SrCrIrO6 (space group P312)
functional: DFT-r2SCAN
average atomic basin volume of strontium from Bader analysis: 17.6 Å³
average atomic basin volume of chromium from Bader analysis: 6.7 Å³
average atomic basin volume of iridium from Bader analysis: 11.0 Å³
average atomic basin volume of oxygen from Bader analysis: 14.2 Å³

InY2 (space group #189)
functional: DFT-r2SCAN
average atomic basin volume of yttrium from Bader analysis: 21.8 Å³
average atomic basin volume of indium from Bader analysis: 45.3 Å³

F6HgIP (space group #1)
functional: r2SCAN+rVV10
average atomic basin volume of mercury from Bader analysis: 23.3 Å³
average atomic basin volume of phosphorus from Bader analysis: 2.2 Å³
average atomic basin volume of iodine from Bader analysis: 41.5 Å³
average atomic basin volume of fluorine from Bader analysis: 14.2 Å³

Al4Fe2Ni (space group #139)
functional: DFT-r2SCAN
average atomic basin volume of iron from Bader analysis: 21.0 Å³
average atomic basin volume of nickel from Bader analysis: 19.2 Å³
average atomic basin volume of aluminum from Bader analysis: 8.3 Å³

C9H10N4O2 (space group P-1)
functional: r2SCAN+rVV10
average atomic basin volume of carbon from Bader analysis: 8.8 Å³
average atomic basin volume of hydrogen from Bader analysis: 6.0 Å³
average atomic basin volume of oxygen from Bader analysis: 16.6 Å³
average atomic basin volume of nitrogen from Bader analysis: 13.8 Å³

Ac2HfMgO6 (space group #14)
functional: DFT-r2SCAN
average atomic basin volume of magnesium from Bader analysis: 4.6 Å³
average atomic basin volume of actinium from Bader analysis: 20.7 Å³
average atomic basin volume of hafnium from Bader analysis: 9.6 Å³
average atomic basin volume of oxygen from Bader analysis: 13.6 Å³

AlPPd5 (space group #123)
functional: DFT-r2SCAN
average atomic basin volume of palladium from Bader analysis: 16.5 Å³
average atomic basin volume of aluminum from Bader analysis: 7.5 Å³
average atomic basin volume of phosphorus from Bader analysis: 12.4 Å³

BaLaAl2Ge2 (space group P-3m1)
functional: DFT-r2SCAN
average atomic basin volume of barium from Bader analysis: 29.4 Å³
average atomic basin volume of lanthanum from Bader analysis: 24.9 Å³
average atomic basin volume of aluminum from Bader analysis: 15.2 Å³
average atomic basin volume of germanium from Bader analysis: 35.5 Å³

Ni2O6SbZn (space group #146)
functional: r2SCAN+U
average atomic basin volume of zinc from Bader analysis: 9.1 Å³
average atomic basin volume of nickel from Bader analysis: 8.2 Å³
average atomic basin volume of antimony from Bader analysis: 9.2 Å³
average atomic basin volume of oxygen from Bader analysis: 11.5 Å³

Cr11Mo5 (space group #6)
functional: DFT-r2SCAN
average atomic basin volume of molybdenum from Bader analysis: 16.5 Å³
average atomic basin volume of chromium from Bader analysis: 12.6 Å³

B4MgNi (space group #65)
functional: DFT-r2SCAN
average atomic basin volume of magnesium from Bader analysis: 5.0 Å³
average atomic basin volume of nickel from Bader analysis: 9.7 Å³
average atomic basin volume of boron from Bader analysis: 9.3 Å³

Rb2W2O3(O2)4·3H2O (space group #2)
functional: DFT-r2SCAN
average atomic basin volume of rubidium from Bader analysis: 25.8 Å³
average atomic basin volume of tungsten from Bader analysis: 9.1 Å³
average atomic basin volume of oxygen from Bader analysis: 15.2 Å³
average atomic basin volume of hydrogen from Bader analysis: 1.9 Å³

Hf2NiRh5 (space group #55)
functional: DFT-r2SCAN
average atomic basin volume of hafnium from Bader analysis: 11.7 Å³
average atomic basin volume of nickel from Bader analysis: 12.5 Å³
average atomic basin volume of rhodium from Bader analysis: 16.3 Å³

AlCoIrZr (space group #216)
functional: DFT-r2SCAN
average atomic basin volume of zirconium from Bader analysis: 12.1 Å³
average atomic basin volume of cobalt from Bader analysis: 14.8 Å³
average atomic basin volume of iridium from Bader analysis: 26.5 Å³
average atomic basin volume of aluminum from Bader analysis: 7.1 Å³

AsRbS3Tl (space group #12)
functional: r2SCAN+rVV10
average atomic basin volume of rubidium from Bader analysis: 27.6 Å³
average atomic basin volume of thallium from Bader analysis: 32.9 Å³
average atomic basin volume of arsenic from Bader analysis: 15.7 Å³
average atomic basin volume of sulfur from Bader analysis: 33.0 Å³

B2N4Sr3 (space group #19)
functional: DFT-r2SCAN
average atomic basin volume of strontium from Bader analysis: 17.9 Å³
average atomic basin volume of boron from Bader analysis: 3.4 Å³
average atomic basin volume of nitrogen from Bader analysis: 21.5 Å³

Cl6HPuRb2 (space group #2)
functional: r2SCAN+U
average atomic basin volume of rubidium from Bader analysis: 28.5 Å³
average atomic basin volume of plutonium from Bader analysis: 21.2 Å³
average atomic basin volume of hydrogen from Bader analysis: 2.8 Å³
average atomic basin volume of chlorine from Bader analysis: 35.5 Å³

Cu6Li7O12 (space group #2)
functional: DFT-r2SCAN
average atomic basin volume of lithium from Bader analysis: 3.0 Å³
average atomic basin volume of copper from Bader analysis: 10.2 Å³
average atomic basin volume of oxygen from Bader analysis: 14.3 Å³

As2Bi2Pd7Sb (space group #139)
functional: DFT-r2SCAN
average atomic basin volume of palladium from Bader analysis: 18.2 Å³
average atomic basin volume of bismuth from Bader analysis: 26.6 Å³
average atomic basin volume of antimony from Bader analysis: 17.6 Å³
average atomic basin volume of arsenic from Bader analysis: 20.8 Å³

BiGaPt2 (space group #11)
functional: DFT-r2SCAN
average atomic basin volume of platinum from Bader analysis: 21.2 Å³
average atomic basin volume of gallium from Bader analysis: 12.5 Å³
average atomic basin volume of bismuth from Bader analysis: 23.0 Å³

Ag3Cl6Cs2Tl (space group #123)
functional: r2SCAN+rVV10
average atomic basin volume of cesium from Bader analysis: 38.8 Å³
average atomic basin volume of thallium from Bader analysis: 27.4 Å³
average atomic basin volume of silver from Bader analysis: 24.7 Å³
average atomic basin volume of chlorine from Bader analysis: 30.0 Å³

Ga2SSe2 (space group #9)
functional: DFT-r2SCAN
average atomic basin volume of gallium from Bader analysis: 14.0 Å³
average atomic basin volume of selenium from Bader analysis: 31.5 Å³
average atomic basin volume of sulfur from Bader analysis: 31.0 Å³

Pd3Si (space group Pnma)
functional: DFT-r2SCAN
average atomic basin volume of palladium from Bader analysis: 16.2 Å³
average atomic basin volume of silicon from Bader analysis: 9.4 Å³

Ag4F10Pa (space group #87)
functional: DFT-r2SCAN
average atomic basin volume of silver from Bader analysis: 18.0 Å³
average atomic basin volume of protactinium from Bader analysis: 14.8 Å³
average atomic basin volume of fluorine from Bader analysis: 13.3 Å³